Fe2P2O7 (space group P-1)
functional: r2SCAN+U
largest spin moment within a sphere: 3.43 μB